According to DFT (PBEsol), ordered AlP0.5As0.5 (R3m, No. 160) (uniaxial strain ε = +1% along [0001]) (remark: without LO-TO splitting) has a highest zone-center phonon frequency of 411 cm⁻¹.
At the Stillinger-Weber (force field) level, Cd2TeSe (P-4m2) (-3.6% biaxial strain in the (110) plane) shows a volume of 29.5 Å³ per atom.
According to DFT (PBEsol), ordered In0.5Al0.5YN2 (P3m1, No. 156) (biaxially strained by +1% in the (0001) plane, cell otherwise fixed) has a mean electron effective mass of 0.16 electron masses.
According to vdW-DF-cx, GeBiGaS4 (I-4m2, No. 119) (under 0.5 GPa) (remark: doubtful) has a density of states within about 0.2 eV of the Fermi level of 0.104 states/eV per atom.
According to DFT (PBE), Ga3P2As (I-4m2, No. 119) has a density of 4.401 g/cm³, a mean distance to the nearest neighbour of 2.408 Å, a lattice constant a of 3.951 Å, a lattice constant c of 16.73 Å and a mean distance from the Ga site to its 4 nearest neighbours of 2.418 Å.
At the PET-OMat-S (machine-learned potential) level, La2FeAl3 (R-3m, No. 166) shows a formation energy of -0.31 eV per atom.
According to MACE-MPA-0 (machine-learned potential), Ni2GaBi (Pmn21, No. 31) has a bulk modulus of 87 GPa.
At the SevenNet-l3i5 (machine-learned potential) level, ZrNi3 (Pm-3m) shows a longitudinal speed of sound in a polycrystal of 5.709 km/s, a transverse speed of sound in a polycrystal of 2.683 km/s and an elastic Debye temperature of 380.9 K.
According to DFT (PBEsol), HgZnS2 (P3m1) has a lattice constant a of 3.946 Å, a lattice constant c of 6.585 Å, a density of 6.173 g/cm³ and a mean distance to the nearest neighbour of 2.377 Å.
According to PET-OMAD-S (machine-learned potential), ordered Sn0.375Si0.625 (P-43m, No. 215) has a volume of 25.0 Å³ per atom.
According to MS2, Nb5MoC3N3 (P3m1, No. 156) ((0001) plane strained biaxially by +1.5%) has a calculated band gap of 0.00 eV.
At the DFT-LDA level, a nanosheet of Sb2Te3 (uniaxial strain of -1.6% parallel to the shortest primitive vector) shows a lowest optical phonon at the zone centre (negative if imaginary) of 50.52 cm⁻¹.
At the DFT (PBEsol) level, hexagonal Gd2O3 (P-3m1) (+1% biaxial strain in the (0001) plane, other dimensions held) shows a mean distance to the nearest neighbour of 2.317 Å, a shortest distance from Gd to its first shell of neighbours of 2.246 Å and a longest distance from Gd to its first shell of neighbours of 2.602 Å.
At the GFN1-xTB (tight binding) level, zinc-blende GaP (F-43m, No. 216) ((001) plane strained biaxially by -2%) shows an energy relative to the unstrained cell of 6.283 meV/atom and a mean in-plane stress, positive in tension of -2.287 GPa.
According to r2SCAN meta-GGA, InSbSe2Te (R3m, No. 160) has a mean electron effective mass of 0.21 electron masses.
At the DFT (PBEsol) level, CsAgF3 (I4/mcm, No. 140) ((001) plane strained biaxially by +2.4%) shows a calculated band gap of 0.00 eV.
At the DFT (PBEsol) level, a nanosheet of WCrO6 (lattice fixed to that of WMoO6) (remark: doubtful) shows an ionization potential of 7.70 eV.
According to DFT (PBE), CdCrSe2 (R3m, No. 160) (uniaxial strain ε = -1% along [11-20]) has a density of states within about 0.2 eV of the Fermi level of 0.501 states/eV per atom, a mean Fermi velocity of 3.075 10⁵ m/s, a spin polarisation near the Fermi level of 100 % and a largest spin moment on one atom of 3.962 μB.
At the DFT-LDA level, LiPt4Au2Cd (Pmmm, No. 47) ((001) plane strained biaxially by -1.2%) shows a volume of 15.2 Å³ per atom.
At the DFT (PBEsol) level, RuFeTe4 (P2/m, No. 10) shows a formation energy of -0.30 eV per atom.
At the MACE-MPA-0 (machine-learned potential) level, KLaNbRuO6 (F-43m, No. 216) shows a volume of 12.9 Å³ per atom.
According to DFT (PBE), ordered W0.375Mo0.625N (Cm, No. 8) ((001) plane strained biaxially by +2%) has a density of states within about 0.4 eV of the Fermi level of 0.378 states/eV per atom, an energy relative to the unstrained cell of 12.02 meV/atom and a mean in-plane stress, positive in tension of 9.089 GPa.
According to PET-OMAD-S (machine-learned potential), InGaAlP3 (P3m1) (-2.25% uniaxial strain along [1-100], other dimensions held) has an energy relative to the unstrained cell of 4.617 meV/atom and a uniaxial stress, positive in tension of -3.022 GPa.
At the MACE-MPA-0 (machine-learned potential) level, Nb2CO (R-3m, No. 166) shows a volume of 11.6 Å³ per atom.